Calculated properties

Compound & System & Method & Remark & Result \\
\hline
an isolated pair of neutral Co and Sb atoms & lowest electronic state found, relative to the separate atoms & scalar-relativistic CCSD(T) & not checked against measurements & two-body interaction energy at 1.4 Å separation 25.83 eV; two-body interaction energy at 1.5 Å separation 15.87 eV; two-body interaction energy at 1.6 Å separation 9.461 eV; two-body interaction energy at 1.8 Å separation 2.774 eV; two-body interaction energy at 2.2 Å separation -0.947 eV \\
isolated neutral Nb–Lu atom pair & lowest electronic state found, relative to the separate atoms & scalar-relativistic Hartree-Fock & not checked against measurements & two-body interaction energy at 0.35 Å separation 9790.1 eV; two-body interaction energy at 0.4 Å separation 6708.3 eV; two-body interaction energy at 0.45 Å separation 4717.0 eV; two-body interaction energy at 0.5 Å separation 3335.3 eV; two-body interaction energy at 0.6 Å separation 1733.5 eV; two-body interaction energy at 0.7 Å separation 979.6 eV \\
isolated neutral Br–Au atom pair & lowest electronic state found, relative to the separate atoms & scalar-relativistic r2SCAN & not checked against measurements & two-body interaction energy at 0.35 Å separation 9449.4 eV; two-body interaction energy at 0.4 Å separation 6513.0 eV; two-body interaction energy at 0.45 Å separation 4595.0 eV; two-body interaction energy at 0.5 Å separation 3268.8 eV; two-body interaction energy at 0.6 Å separation 1731.7 eV; two-body interaction energy at 0.7 Å separation 994.0 eV \\
isolated neutral Ti–Sb atom pair & lowest electronic state found, relative to the separate atoms & scalar-relativistic CCSD(T) & not checked against measurements; less sure, as one determinant describes the pair poorly & two-body interaction energy at 0.45 Å separation 2534.4 eV; two-body interaction energy at 1.5 Å separation 22.46 eV; two-body interaction energy at 1.8 Å separation 5.546 eV; two-body interaction energy at 2 Å separation 0.908 eV; two-body interaction energy at 2.2 Å separation -0.659 eV \\
isolated neutral He–Cl atom pair & lowest electronic state found, relative to the separate atoms & scalar-relativistic r2SCAN & not checked against measurements & two-body interaction energy at 0.05 Å separation 7008.6 eV; two-body interaction energy at 0.07 Å separation 4487.8 eV; two-body interaction energy at 0.1 Å separation 2682.8 eV; two-body interaction energy at 0.125 Å separation 1892.9 eV; two-body interaction energy at 0.15 Å separation 1403.0 eV; two-body interaction energy at 0.2 Å separation 858.5 eV \\
isolated neutral B–Cl atom pair & lowest electronic state found, relative to the separate atoms & scalar-relativistic LDA & not checked against measurements & two-body interaction energy at 0.07 Å separation 10964.3 eV; two-body interaction energy at 0.1 Å separation 6503.8 eV; two-body interaction energy at 0.125 Å separation 4579.3 eV; two-body interaction energy at 0.15 Å separation 3396.3 eV; two-body interaction energy at 0.2 Å separation 2069.0 eV; two-body interaction energy at 0.25 Å separation 1354.9 eV \\
an isolated pair of neutral H and I atoms & lowest electronic state found, relative to the separate atoms & scalar-relativistic r2SCAN & not checked against measurements & two-body interaction energy at 0.25 Å separation 699.7 eV; two-body interaction energy at 0.3 Å separation 470.4 eV; two-body interaction energy at 0.35 Å separation 325.2 eV; two-body interaction energy at 0.4 Å separation 231.3 eV; two-body interaction energy at 0.45 Å separation 169.3 eV; two-body interaction energy at 0.5 Å separation 127.0 eV \\
isolated neutral P–Sr atom pair & lowest electronic state found, relative to the separate atoms & scalar-relativistic MP2 & not checked against measurements & two-body interaction energy at 0.2 Å separation 10594.0 eV; two-body interaction energy at 0.25 Å separation 6512.2 eV; two-body interaction energy at 0.3 Å separation 4241.7 eV; two-body interaction energy at 0.35 Å separation 2919.0 eV; two-body interaction energy at 0.4 Å separation 2106.2 eV; two-body interaction energy at 0.45 Å separation 1559.4 eV \\
an isolated pair of neutral Sn and Lu atoms & lowest electronic state found, relative to the separate atoms & scalar-relativistic PBE0 & not checked against measurements & two-body interaction energy at 1.5 Å separation 34.07 eV; two-body interaction energy at 1.6 Å separation 22.63 eV; two-body interaction energy at 1.8 Å separation 9.681 eV; two-body interaction energy at 2 Å separation 3.634 eV; two-body interaction energy at 2.2 Å separation 0.426 eV; two-body interaction energy at 2.4 Å separation -1.169 eV \\
isolated neutral He–Cr atom pair & lowest electronic state found, relative to the separate atoms & scalar-relativistic PBE0 & not checked against measurements & two-body interaction energy at 0.6 Å separation 74.98 eV; two-body interaction energy at 0.7 Å separation 47.52 eV; two-body interaction energy at 0.8 Å separation 30.44 eV; two-body interaction energy at 0.9 Å separation 19.56 eV; two-body interaction energy at 1 Å separation 12.59 eV; two-body interaction energy at 1.1 Å separation 8.175 eV \\
an isolated pair of neutral La atoms & lowest electronic state found, relative to the separate atoms & scalar-relativistic LDA & not checked against measurements & two-body interaction energy at 2.4 Å separation -3.453 eV; two-body interaction energy at 2.6 Å separation -3.700 eV \\
an isolated pair of neutral Zn and Sb atoms & lowest electronic state found, relative to the separate atoms & scalar-relativistic LDA & not checked against measurements & two-body interaction energy at 0.7 Å separation 711.5 eV; two-body interaction energy at 0.8 Å separation 436.9 eV; two-body interaction energy at 0.9 Å separation 269.6 eV; two-body interaction energy at 1 Å separation 165.2 eV; two-body interaction energy at 1.1 Å separation 102.5 eV; two-body interaction energy at 1.2 Å separation 64.48 eV \\
isolated neutral Li–In atom pair & lowest electronic state found, relative to the separate atoms & scalar-relativistic LDA & not checked against measurements & two-body interaction energy at 0.35 Å separation 860.5 eV; two-body interaction energy at 0.4 Å separation 607.4 eV; two-body interaction energy at 0.45 Å separation 442.0 eV; two-body interaction energy at 0.5 Å separation 331.0 eV; two-body interaction energy at 0.6 Å separation 197.9 eV; two-body interaction energy at 0.7 Å separation 123.2 eV \\
an isolated pair of neutral N and Rh atoms & lowest electronic state found, relative to the separate atoms & scalar-relativistic CCSD(T) & not checked against measurements & two-body interaction energy at 1 Å separation 29.06 eV; two-body interaction energy at 1.1 Å separation 14.02 eV; two-body interaction energy at 1.2 Å separation 5.379 eV; two-body interaction energy at 1.3 Å separation 0.499 eV; two-body interaction energy at 1.4 Å separation -2.090 eV; two-body interaction energy at 1.5 Å separation -3.279 eV \\
isolated neutral Mn–Cd atom pair & lowest electronic state found, relative to the separate atoms & scalar-relativistic ωB97M-V & not checked against measurements & two-body interaction energy at 0.7 Å separation 583.3 eV; two-body interaction energy at 0.8 Å separation 347.5 eV; two-body interaction energy at 0.9 Å separation 218.4 eV; two-body interaction energy at 1 Å separation 142.6 eV; two-body interaction energy at 1.1 Å separation 95.62 eV; two-body interaction energy at 1.2 Å separation 64.89 eV \\
isolated neutral Mg–Hg atom pair & lowest electronic state found, relative to the separate atoms & scalar-relativistic PBE0 & not checked against measurements & two-body interaction energy at 0.25 Å separation 9080.2 eV; two-body interaction energy at 0.3 Å separation 5827.0 eV; two-body interaction energy at 0.35 Å separation 3931.2 eV; two-body interaction energy at 0.4 Å separation 2751.8 eV; two-body interaction energy at 0.45 Å separation 1970.9 eV; two-body interaction energy at 0.5 Å separation 1435.2 eV \\